DFT results

According to PBEsol, the band of the antisymmetric C-H stretch of CH3 bonded to C (2 modes per cell) at the reacting site after the step N-H* + Ru(EtCp)(dmpd) → N-Ru(EtCp)* + Hdmpd (dmpd = 2,4-dimethylpentadienyl) on (0001) face of beta-Si3N4 carrying 6.0 NH2 sites and 6.0 NH sites per nm² (1.5 nm² cell) (remark: the product may have lower forms) has a mean length of the stretching bonds of 1.103 Å.
At the r2SCAN+rVV10 level, the band of the Si-O stretch of OH bonded to Si (mixed with the bend of OH bonded to Si; motion of the slab's own bonds; the 2nd highest in wavenumber of 3 such; 3 modes per cell) at the reacting site after the step O-H* + SiPh(OMe)3 → O-SiPh(OMe)2* + MeOH on α-cristobalite SiO2(101) with 4.9 single silanols per nm² (1.6 nm² cell) (remark: the product may have lower forms) shows a mean length of the stretching bonds of 1.622 Å, a Cartesian force constant between the bond's two atoms (along the bond) of 27.3 eV/Å² and a share of the named motion in the band of 55 %.
According to r2SCAN+rVV10, the band of the antisymmetric Ru-C stretch of CH bonded to two C and Ru (mixed with the skeletal bend at CH bonded to two C and Ru; the higher in wavenumber of 2 such; one mode per cell) at the reacting site after the step RuCp2 → C10H9Ru* + H* (RuCp2 dissociates at a C-H bond of a ring) on ruthenium(0001) carrying a quarter monolayer of oxygen in hcp hollows, (2×2) (1.0 nm² cell) (remark: the product may have lower forms) has a mean length of the stretching bonds of 2.171 Å, a Cartesian force constant between the bond's two atoms (along the bond) of 6.4 eV/Å² and a share of the named motion in the band of 48 %.
At the rev-vdW-DF2 level, the band of the C-H stretch of CH bonded to two C and W (mixed with the C-H stretch of CH bonded to two C and two W; the 3rd highest in wavenumber of 3 such; one mode per cell) at the reacting site after the step aniline → NHPh* + H* (aniline dissociates at a bond to H) on adsorbate-free W(110) (1.1 nm² cell) (remark: the product may have lower forms) shows a mean length of the stretching bonds of 1.102 Å.
At the r2SCAN+rVV10 level, the band of the Ga-O stretch of OH bonded to Ga (one mode per cell) at the reacting site before the step O-H* + O-SiMe2(NMe2)* → (O)2SiMe2* + HNMe2 (earlier: SiMe2(NMe2)2 binds at O-H and loses NMe2 as HNMe2) on amorphous InGaZnO4 with 6.9 OH per nm² (1.2 nm² cell) (remark: one small patch, and a learned potential made the glass) shows a mean length of the stretching bonds of 1.828 Å and a Cartesian force constant between the bond's two atoms (along the bond) of 16.1 eV/Å².
According to PBEsol, the band of the Ir-F stretch of F bonded to Ir and Mo (2 modes per cell) at the reacting site after the step MoF6 → MoF5* + F* on adsorbate-free Ir(111) (1.0 nm² cell) (remark: the product may have lower forms) has a mean length of the stretching bonds of 2.100 Å.
At the r2SCAN+rVV10 level, the band of the antisymmetric C-H stretch of CH2 bonded to C and N (3 modes per cell) at the reacting site after the step Si-H* + Hf(NEt2)4 → Si-Hf(NEt2)3* + HNEt2 on Si(100)-(2×1), with one H on each dimer atom (1.2 nm² cell) (remark: the product may have lower forms) shows a mean length of the stretching bonds of 1.102 Å and a Cartesian force constant between the bond's two atoms (along the bond) of 27.0 eV/Å².
According to rev-vdW-DF2, the band of the O-H stretch of OH bonded to Al (one mode per cell) at the reacting site before the step O-H* + SiMe3(NMe2) → O-SiMe3* + HNMe2 on hydroxylated α-Al2O3(1-102), with 4.1 terminal OH and 4.1 bridging OH per nm² (1.2 nm² cell) has a mean length of the stretching bonds of 0.969 Å.